Simulation summary

Sn3SiO8 in #148, N-on-O substitution (NO) (next to 3 Sn), 1-in-16 replacement by optB88-vdW -> total magnetic moment per cell 1 μ_B, highest spin magnetic moment among all atomic sites 0.533 μ_B
Ba2ZnTeO6 in #225, Au-on-Zn substitution (AuZn), 1-in-4 replacement by DFT-PBE (remark: doubtful) -> total magnetic moment per cell 1.074 μ_B, highest spin magnetic moment among all atomic sites 0.462 μ_B
PdSeS in #14, N-on-S substitution (NS), 1-in-8 replacement by DFT-PBE (remark: doubtful: the moment doesn't fit the electron count, so bands are partly filled on this k-mesh) -> total magnetic moment per cell 0.734 μ_B, highest spin magnetic moment among all atomic sites 0.397 μ_B
2H-SiGe, neutral Ge vacancy defect (VGe), supercell size: 48 atoms by DFT-PBEsol -> total magnetic moment per cell 0.006 μ_B, highest spin magnetic moment among all atomic sites 0.000 μ_B
ZnCo2S4 in Fd-3m, neutral S-on-Co antisite, 28-atom cell by DFT-PBE (remark: doubtful) -> total magnetic moment per cell 0.226 μ_B, highest spin magnetic moment among all atomic sites 0.098 μ_B
Cd6TeS3Se2 in #8, neutral Cd vacancy defect (VCd) (site 6 of 6), supercell size: 36 atoms by PBEsol+D3(BJ) (remark: doubtful) -> total magnetic moment per cell 0.250 μ_B, highest spin magnetic moment among all atomic sites 0.036 μ_B
thortveitite (Sc2Si2O7) in C2/m, Mg substituting for Sc, 16.7% Mg by DFT (LDA) -> total magnetic moment per cell 0.999 μ_B, highest spin magnetic moment among all atomic sites 0.150 μ_B
Mg3CdZn2O6 in #156, N-on-O substitution (NO) (site 4 of 6), 1-in-18 replacement by DFT-PBE (remark: doubtful) -> total magnetic moment per cell 0.314 μ_B, highest spin magnetic moment among all atomic sites 0.097 μ_B
2H-WSe2, neutral W vacancy defect (VW), (0001)-oriented, in-plane biaxial strain of +0.5%, supercell size 24 atoms by rev-vdW-DF2 (remark: doubtful: the moment doesn't fit the electron count, so bands are partly filled on this k-mesh) -> total magnetic moment per cell 0.749 μ_B, highest spin magnetic moment among all atomic sites 0.094 μ_B
Hf3SSe5 in #156, neutral Se vacancy defect (VSe) (site 4 of 5), supercell size: 36 atoms by r2SCAN+D3(BJ) (remark: doubtful: the moment doesn't fit the electron count, so bands are partly filled on this k-mesh) -> total magnetic moment per cell 1.76 μ_B, highest spin magnetic moment among all atomic sites 0.172 μ_B
MgCdHgTe3 in #156, Sb-on-Te substitution (SbTe) (next to 4 Mg), 1-in-24 replacement by PBE+D3 (remark: doubtful: the moment doesn't fit the electron count, so bands are partly filled on this k-mesh) -> total magnetic moment per cell 0.545 μ_B, highest spin magnetic moment among all atomic sites 0.121 μ_B
MgZnO2 in #8, Ni-on-Zn substitution (NiZn) (site 1 of 4), 12.5% Ni substitution by DFT (r2SCAN) -> total magnetic moment per cell 2.001 μ_B, highest spin magnetic moment among all atomic sites 1.681 μ_B
CsAs4F13 in I-4, S substituting for F (site 2 of 4), 1 in 26 by DFT-PBE -> total magnetic moment per cell 1 μ_B, highest spin magnetic moment among all atomic sites 0.525 μ_B
BN, Sn-on-B substitution (SnB) in a sheet, 1-in-16 replacement by DFT (r2SCAN) -> total magnetic moment per cell 1 μ_B, highest spin magnetic moment among all atomic sites 0.292 μ_B
beta-Si3N4 in P63/m, neutral N vacancy (site 2 of 2), 28-atom cell by PBE+D3 (remark: doubtful) -> total magnetic moment per cell 0.475 μ_B, highest spin magnetic moment among all atomic sites 0.033 μ_B
ScGeBi3Te7 in P3m1, neutral Te vacancy (site 7 of 7), 36-atom cell by DFT (LDA) (remark: doubtful: the moment doesn't fit the electron count, so bands are partly filled on this k-mesh) -> total magnetic moment per cell 0.972 μ_B, highest spin magnetic moment among all atomic sites 0.225 μ_B
InGaN2 in #115, neutral In vacancy defect (VIn), biaxial ε_∥ = -0.5%, (001) plane in the ordered lattice's basis, cell size 32 atoms by DFT (r2SCAN) -> total magnetic moment per cell 3 μ_B, highest spin magnetic moment among all atomic sites 0.521 μ_B
AgSrN in P42/mmc, C substituting for N, 1 in 8 by DFT-PBE (remark: doubtful: the k-mesh, or the interpolation on it, may be too coarse) -> total magnetic moment per cell 0.333 μ_B, highest spin magnetic moment among all atomic sites 0.081 μ_B
Ag2AlGaS4 in #82, neutral Ga vacancy defect (VGa), supercell size: 32 atoms by DFT (r2SCAN) -> total magnetic moment per cell 2.999 μ_B, highest spin magnetic moment among all atomic sites 0.246 μ_B
In3Ga2P4As in Cm, Si substituting for P (site 2 of 4), 1 in 12 by PW91 (remark: doubtful) -> total magnetic moment per cell 0.031 μ_B, highest spin magnetic moment among all atomic sites 0.004 μ_B
GeSi2N4 in #160, C-on-N substitution (CN) (site 3 of 4), 1-in-16 replacement by DFT-PBE (remark: doubtful) -> total magnetic moment per cell 0.375 μ_B, highest spin magnetic moment among all atomic sites 0.132 μ_B
MgZnW2O8 in #3, vanadium-on-W substitution (site 1 of 2), 1-in-8 replacement by optB88-vdW -> total magnetic moment per cell 0.999 μ_B, highest spin magnetic moment among all atomic sites 0.175 μ_B
GaP in #156, Pb-on-Ga substitution (PbGa), 1-in-18 replacement by DFT (r2SCAN) (remark: doubtful: the moment doesn't fit the electron count, so bands are partly filled on this k-mesh) -> total magnetic moment per cell 0.500 μ_B, highest spin magnetic moment among all atomic sites 0.044 μ_B
Si3CGe2 in P3m1, Sb substituting for Si (site 5 of 6), 5.56% Sb by HSE03 (remark: doubtful) -> total magnetic moment per cell 0.500 μ_B, highest spin magnetic moment among all atomic sites 0.032 μ_B